Task: estimate the r2SCAN result for La3SeS2 (P-3m1).
Answer: density of states within about 0.2 eV of the Fermi level 0.585 states/eV per atom, Drude plasma energy (mean over directions) 4.739 eV, Drude plasma energy (in the basal plane) 4.691 eV, Drude plasma energy (along c) 4.833 eV, resistivity times mean free path, ρλ (mean over directions) 14.39 10⁻¹⁶ Ω m² and resistivity times mean free path, ρλ (in the basal plane) 14.42 10⁻¹⁶ Ω m²